Calculated properties

Formula & Space group & Method & Formation energy [eV/atom] \\
\hline
Cs₂AgAuCl₆ & I4/mmm & r²SCAN & -1.33 \\
BaSr₄CaO₆ & C2/m & HSE & -2.73 \\
RuAsSe & P2₁/c & r2SCAN+rVV10 & -0.50 \\
SrMg₂Ag₂ & I4/mmm & r²SCAN & -0.22 \\
Na3Hg3Pb2Sb & P63/mcm & r²SCAN & -0.20 \\
TlInCl₂ & Pmma & r2SCAN+rVV10 & -1.09 \\
CaMgN & R3m & r²SCAN & -0.71 \\
TlAuCl4 & C2/m & r2SCAN+rVV10 & -0.77 \\